Calculated properties

r²SCAN gives a Ga atom (with a share of the trapped electrons; neighbours O at 1.84, 1.90 and 1.93 Å; nearest metal Zn at 2.34 Å; 1.7 Å from the defect) at an O vacancy (charge 0; the missing O was bonded to 2 Ga and 3 Zn; nearest metals Zn at 1.7 Å, Ga at 1.7 Å, Ga at 2.3 Å, Zn at 2.4 Å and Zn at 2.5 Å) in amorphous InGaZnO4 of low density (5.53 g/cm³) (remark: not checked against measurements; a learned potential made the glass; with the core hole its sign may differ) a Ga 1s BE shift (initial state only) vs. mean Ga BE of the defect-free film of 0.10 eV and a change in the atom's initial-state Ga 1s binding energy on introducing the defect of -0.36 eV.